We ran SevenNet-0 (machine-learned potential) on AlRu₄Nb₂Ti (space group #166) (-2% (0001) biaxial strain) and found that its E_strained − E_unstrained is 7.680 meV/atom and its direction-averaged in-plane stress σ_ip (positive for tension) is -4.166 GPa.
We ran PBEsol on Hg₃SnSe₄ (space group #121) (+1% uniaxial strain parallel to [100]) and found that its E_strained − E_unstrained is 0.115 meV/atom and its uniaxial stress (tension positive) is 0.129 GPa.
We ran r2SCAN on Mg₇S₂Se₂Te₃ (space group #160) (-2.25% (112̄0) biaxial strain) and found that its E_strained − E_unstrained is 6.932 meV/atom and its direction-averaged in-plane stress σ_ip (positive for tension) is -1.716 GPa.
When rutile tin dioxide (space group #136) (-0.8% uniaxial strain parallel to [110]) is calculated with r2SCAN+rVV10, the E_strained − E_unstrained is 0.899 meV/atom and the uniaxial stress (tension positive) is -3.022 GPa.
When Sn₅S₇ (space group #164) (-1.6% (0001) biaxial strain) is calculated with rev-vdW-DF2 (remark: doubtful), the E_strained − E_unstrained is 3.345 meV/atom.
When Co₂Fe₂Mn₃ (space group #160) (+0.5% (0001) biaxial strain) is calculated with SevenNet-0 (machine-learned potential), the E_strained − E_unstrained is 0.737 meV/atom and the direction-averaged in-plane stress σ_ip (positive for tension) is 2.171 GPa.
We ran MACE-MPA-0 (machine-learned potential) on Cu2CoSnS4 (space group Fmm2) (-1% uniaxial strain along [010]) and found that its E_strained − E_unstrained is 0.416 meV/atom and its uniaxial stress (tension positive) is -0.672 GPa.
We ran PET-OMat-S (machine-learned potential) on Zr6CN4O (space group C2) (+3% biaxial strain in the (001) plane, other dimensions held) and found that its E_strained − E_unstrained is 32.61 meV/atom and its direction-averaged in-plane stress σ_ip (positive for tension) is 13.38 GPa.
When MnFe8Pd2Ni (space group Pmm2) (+2.4% uniaxial strain along [001]) is calculated with MACE-MPA-0 (machine-learned potential), the E_strained − E_unstrained is 1.632 meV/atom and the uniaxial stress (tension positive) is 1.821 GPa.
We ran CHGNet 0.3.0 (machine-learned potential) on MnTeS2 (space group R-3m) (+2% biaxial strain in the (0001) plane, other dimensions held) and found that its E_strained − E_unstrained is 4.020 meV/atom and its direction-averaged in-plane stress σ_ip (positive for tension) is 1.505 GPa.
When SnMg₂SiN₄ (space group #82) (+2% uniaxial strain parallel to [001]) is calculated with MACE-MPA-0 (machine-learned potential), the E_strained − E_unstrained is 1.671 meV/atom and the uniaxial stress (tension positive) is 2.146 GPa.
When InScY₆N₈ (space group #12) (-1% (001) biaxial strain) is calculated with SevenNet-0 (machine-learned potential), the E_strained − E_unstrained is 2.660 meV/atom and the direction-averaged in-plane stress σ_ip (positive for tension) is -3.018 GPa.